DFT results

CoAgAl3 (P3m1) by r²SCAN → density of states N(E) averaged over approximately EF ± 0.4 eV 0.296 states/eV per atom
Hf3Zr6N (Cmc2_1) by GGA-PBEsol → density of states N(E) averaged over approximately EF ± 0.4 eV 0.827 states/eV per atom, Voigt–Reuss–Hill shear modulus 56.70 GPa, modulus of elasticity (Hill average) 145.9 GPa, Poisson's ratio (Voigt–Reuss–Hill average) 0.287, longitudinal acoustic velocity (polycrystalline average) 4.606 km s⁻¹, transverse acoustic velocity vT in polycrystalline form 2.519 km s⁻¹
CaIr2SiGe (P4/nmm), neutral Ca vacancy defect (VCa), 30-atom simulation cell by HSE → density of states N(E) averaged over approximately EF ± 0.4 eV 0.309 states/eV per atom
Pt2GaSi (P2_1/m), neutral Ga antisite on the Si site (GaSi), 32-atom simulation cell by v2-sregTM → density of states N(E) averaged over approximately EF ± 0.4 eV 0.244 states/eV per atom
Fe3Ir (Fm-3m) by mBEEF → density of states N(E) averaged over approximately EF ± 0.4 eV 0.561 states/eV per atom, near-EF spin polarization -19.71 %, maximum local spin moment 3.004 μ_B
Rh3Ni (Pm-3m), Pt substituting for Ni (PtNi), substituted fraction x = 1/8 by HSE → density of states N(E) averaged over approximately EF ± 0.4 eV 0.711 states/eV per atom, near-EF spin polarization -27.35 %, maximum local spin moment 1.273 μ_B
Ca2Pt6Si3 (P31m), neutral Pt vacancy (10-fold site), 33-atom cell by r²SCAN → density of states N(E) averaged over approximately EF ± 0.4 eV 0.371 states/eV per atom
LaYGaAl (F-43m) by HSE → density of states N(E) averaged over approximately EF ± 0.4 eV 0.334 states/eV per atom
Ba3Sc2O7 (I4/mmm), neutral Ba vacancy (12-fold site), 24-atom cell by GGA-PBEsol → density of states N(E) averaged over approximately EF ± 0.4 eV 1.125 states/eV per atom
MnPtCu2 (P4/mmm) by r²SCAN → density of states N(E) averaged over approximately EF ± 0.4 eV 0.258 states/eV per atom, near-EF spin polarization -13.25 %, maximum local spin moment 4.171 μ_B
Sc5GaTe4 (I4/m), neutral Sc vacancy defect (VSc) (next to 1 Ga and 5 Te), 30-atom simulation cell by HISS → density of states N(E) averaged over approximately EF ± 0.4 eV 0.273 states/eV per atom
MgAgZn (P-6m2), Cd substituting for Zn, 1 in 12 by r2SCAN+D4 → density of states N(E) averaged over approximately EF ± 0.4 eV 0.254 states/eV per atom
Co3AgCu3 (I4mm), Mn substituting for Cu (next to 4 Co and 8 Cu), 1 in 15 by r2SCAN+rVV10 → density of states N(E) averaged over approximately EF ± 0.4 eV 0.533 states/eV per atom, near-EF spin polarization -51.39 %, total spin magnetic moment of the cell 31.52 μ_B, maximum local spin moment 3.771 μ_B
U2N2ICl (P4mm) by GGA-PBEsol (remark: doubtful) → density of states N(E) averaged over approximately EF ± 0.4 eV 1.477 states/eV per atom, near-EF spin polarization 93.12 %
super-Cmcm indium monoantimonide, Ru substituting for In (RuIn) (site 1 of 2), substituted fraction x = 1/12 by SG4 → density of states N(E) averaged over approximately EF ± 0.4 eV 0.470 states/eV per atom
BaIrIn4 (Pmma) by HISS → density of states N(E) averaged over approximately EF ± 0.4 eV 0.262 states/eV per atom